First-principles data

Sc2Fe3Si (P63/mmc) was studied in r²SCAN+DMFT at 600 K with a fixed double counting, where its magnetic-ion contribution to the states at the poorer edge of the DMFT gap (0 if there is no gap or a wide band sets it) equals 0.00 % and its average long-lived magnetic moment of the Fe atoms from DMFT equals 1.01 μB.
ZrMnSi2 (Immm) was studied in r²SCAN+DMFT at 600 K with a fixed double counting, where its magnetic-ion contribution to the states at the poorer edge of the DMFT gap (0 if there is no gap or a wide band sets it) equals 0.00 %.
Within r²SCAN+DMFT at 600 K with a fixed double counting, LaCoAl4 (Pmma) is found to have a magnetic-ion contribution to the states at the poorer edge of the DMFT gap (0 if there is no gap or a wide band sets it) of 0.00 %.
Co4Pt (I4/m) (j: 1.26, double counting: fixed, bands: r2scan, kelvin: 600) was studied in r²SCAN+DMFT at 600 K with J = 1.26 eV and a fixed double counting, where its magnetic-ion contribution to the states at the poorer edge of the DMFT gap (0 if there is no gap or a wide band sets it) equals 0.00 %.
Mn13Ge2 (P-1) was studied in r²SCAN+DMFT at 600 K with a fixed double counting, where its magnetic-ion contribution to the states at the poorer edge of the DMFT gap (0 if there is no gap or a wide band sets it) equals 0.00 % and its average long-lived magnetic moment of the Mn atoms from DMFT equals 3.10 μB.
V4O7 (P-1) was studied in r²SCAN+DMFT at 600 K, where its magnetic-ion contribution to the states at the poorer edge of the DMFT gap (0 if there is no gap or a wide band sets it) equals 44 %.
Within r²SCAN+DMFT at 600 K with a fixed double counting, YCo6Ga6 (Immm) is found to have a magnetic-ion contribution to the states at the poorer edge of the DMFT gap (0 if there is no gap or a wide band sets it) of 0.00 % and an average long-lived magnetic moment of the Co atoms from DMFT of 0.47 μB.
Within PBEsol+DMFT at 600 K with a fixed double counting, antiperovskite tetrairon nitride is found to have a magnetic-ion contribution to the states at the poorer edge of the DMFT gap (0 if there is no gap or a wide band sets it) of 0.00 %.
Mn6Si2B (P-62m) was studied in r²SCAN+DMFT at 600 K with a fixed double counting, where its magnetic-ion contribution to the states at the poorer edge of the DMFT gap (0 if there is no gap or a wide band sets it) equals 0.00 %.
Ti3ZnN (Pm-3m) (double counting: fixed, bands: pbesol, kelvin: 600) was studied in PBEsol+DMFT at 600 K with a fixed double counting, where its magnetic-ion contribution to the states at the poorer edge of the DMFT gap (0 if there is no gap or a wide band sets it) equals 0.00 %.
AlTiN2 (P4/mmm) was studied in PBEsol+DMFT at 600 K, where its magnetic-ion contribution to the states at the poorer edge of the DMFT gap (0 if there is no gap or a wide band sets it) equals 0.00 %.
MnOs (Pm-3m) (double counting: fixed, bands: r2scan, kelvin: 600) was studied in r²SCAN+DMFT at 600 K with a fixed double counting, where its magnetic-ion contribution to the states at the poorer edge of the DMFT gap (0 if there is no gap or a wide band sets it) equals 0.00 % and its average long-lived magnetic moment of the Mn atoms from DMFT equals 2.51 μB.